Simulation summary

Formula  Space group  Case  Theory  Result
CuNiRh6  C2/m, monoclinic  -  HSE06  electronic density of states near the Fermi level (within about 0.2 eV) 0.618 states/eV per atom; spin polarization around the Fermi energy -13.44 %; maximum site-projected spin moment 1.460 μ_B
CuAg7  C2/m, monoclinic  -  PBEsol  electronic density of states near the Fermi level (within about 0.2 eV) 0.254 states/eV per atom; relative total energy (P4/mmm phase taken as zero) 12.51 meV per atom
InIr2Nb2  P4/mbm, tetragonal  fixed Nb2Co2In cell  r2SCAN  electronic density of states near the Fermi level (within about 0.2 eV) 0.538 states/eV per atom
Mo2V3NbSi2  Pmm2, orthorhombic  uniaxially strained by +1.5% along [010]  HSE06  electronic density of states near the Fermi level (within about 0.2 eV) 0.309 states/eV per atom; strain energy Es 3.716 meV per atom; σ (uniaxial, tension positive) 5.679 GPa